Q: What does r2SCAN give for the (B_Al + Ge_Al) complex in wurtzite aluminium nitride [No. 186] (charge -1, Cs symmetry, local vibrational mode: the only one, mainly a stretch of N-B)?
A: The share of the mode's kinetic energy (on the defect's B) is 0.55, the share of the mode's kinetic energy (on an N 1.38 Å from the defect's B) is 0.43 and the angle of the motion from the c axis (for the defect's B) is 1 degrees.

Q: What does r2SCAN give for the (As_N + Be_i) complex in wurtzite gallium mononitride [No. 186] (charge +2, Cs symmetry, local vibrational mode: the 4th highest of 7, in a phonon gap)?
A: The share of the mode's kinetic energy (on the defect's Be) is 0.47, the share of the mode's kinetic energy (on an N 1.71 Å from the defect's Be, the highest in share of 3 such) is 0.14, the share of the mode's kinetic energy (on an N 1.71 Å from the defect's Be, the 2nd highest in share of 3 such) is 0.10, the share of the mode's kinetic energy (on an N 1.71 Å from the defect's Be, the 3rd highest in share of 3 such) is 0.09, the share of the mode's kinetic energy (on a Ga 2.26 Å from the defect's Be) is 0.07 and the share of the mode's kinetic energy (on a Ga 2.58 Å from the defect's Be) is 0.02.